Zr2Ti6Si7Ge [Cm], neutral point defect V(Si) (site 3 of 5), 32-atom supercell; DFT (r2SCAN); density of states within about 0.4 eV of the Fermi level 0.501 states/eV per atom